First-principles data

We ran DD-PBE0 on HSE06 geometries on the O self-interstitial complexed with a Ti dopant on a Hf site in o-hafnium dioxide (Pca2$_1$) (charge -1, spin 1/2, about C1 symmetry, nucleus: O with 2 Hf at 2.02 to 2.10 Å and 1 Ti at 2.14 Å, 4.0 Å from the atom with the most spin) (remark: this charge is never the stable one; the electron may be partly the host's own) and found that its isotropic ¹⁷O hyperfine coupling a is -5.72 MHz, its axial ¹⁷O hyperfine coupling b (A∥ = a + 2b) is -6.17 MHz, its quadrupole coupling eQVzz/h of ¹⁷O is 2.50 MHz and its net spin on the atom (in its Voronoi cell) is 0.034 electrons.
When F at an interstitial site complexed with an Al dopant on a Zr site in monoclinic zirconium oxide (P2$_1$/c) (charge -1, spin 1/2, about C1 symmetry, nucleus: O with 1 O at 2.07 Å and 3 Zr at 2.09 to 2.18 Å, 2.07 Å from the atom with the most spin) is calculated with r2SCAN on HSE06 geometries (remark: this charge is never the stable one; in a test radical the isotropic part was over 25% off the all-electron value), the isotropic ¹⁷O hyperfine coupling a is -68.8 MHz and the axial ¹⁷O hyperfine coupling b (A∥ = a + 2b) is -59.4 MHz.
When a F dopant on an O site complexed with a C dopant on an O site in sapphire (aluminium oxide) (charge +1, spin 1, about C1 symmetry, nucleus: O with 4 Al at 1.84 to 2.01 Å, 2.73 Å from the atom with the most spin) is calculated with r2SCAN on HSE06 geometries (remark: the ground state is unsure; in a test radical the isotropic part was over 25% off the all-electron value), the isotropic ¹⁷O hyperfine coupling a is -14.1 MHz and the axial ¹⁷O hyperfine coupling b (A∥ = a + 2b) is -3.81 MHz.
We ran DD-PBE0 on HSE06 geometries on Ga on Hf's site next to a vacancy of O in HfZrO4 (Pc) (polar orthorhombic phase, Hf and Zr in alternate (001) planes, charge +2, spin 1/2, on the O site with 2 Hf and 1 Zr at a mean 2.11 Å, about C1 symmetry, nucleus: O with 1 Ga at 1.93 Å and 2 Zr at 2.12 to 2.25 Å, 2.64 Å from the atom with the most spin) and found that its isotropic ¹⁷O hyperfine coupling a is -7.00 MHz, its axial ¹⁷O hyperfine coupling b (A∥ = a + 2b) is -7.66 MHz, its quadrupole coupling eQVzz/h of ¹⁷O is -2.85 MHz and its net spin on the atom (in its Voronoi cell) is 0.042 electrons.
When the Ga self-interstitial complexed with a Mg dopant on a Ga site in beta-gallia (C2/m) (charge +1, spin 1/2, on the Ga site with 6 O at a mean 2.00 Å, about C1 symmetry, nucleus: O with 4 Ga at 1.91 to 2.19 Å, 2.92 Å from the atom with the most spin) is calculated with DD-PBE0 on HSE06 geometries (remark: this charge is never the stable one), the isotropic ¹⁷O hyperfine coupling a is -78.1 MHz, the axial ¹⁷O hyperfine coupling b (A∥ = a + 2b) is -9.76 MHz, the quadrupole coupling eQVzz/h of ¹⁷O is -2.81 MHz and the net spin on the atom (in its Voronoi cell) is 0.068 electrons.